DFT results

gallium aluminum antimonide (GaAlSb2) (P-4m2, no. 115), O atom occupying a Sb lattice site, ordered alloy, at the chemical-potential limit that minimizes the defect formation energy, μ_O = -5.57 eV and μ_Sb = -0.41 eV referenced to the elements
functional: r2SCAN+rVV10 with HSE06 band edges
remark: an unsure finite-size correction; not checked against measurements
formation energy (charge -3, Fermi level at VBM): 6.76 eV

luzonite Ga3AlAs4, Ti atom occupying a Ga lattice site, ordered alloy, at the chemical-potential limit that minimizes the defect formation energy, μ_Ti = -2.13 eV and μ_Ga = -0.9 eV referenced to the elements
functional: r2SCAN with HSE06 band edges
remark: not checked against measurements
formation energy (charge +1, Fermi level at VBM): 1.02 eV
formation energy (charge 0, Fermi level at VBM): 1.66 eV
formation energy (charge -1, Fermi level at VBM): 3.02 eV
formation energy with the Fermi level at midgap: 1.66 eV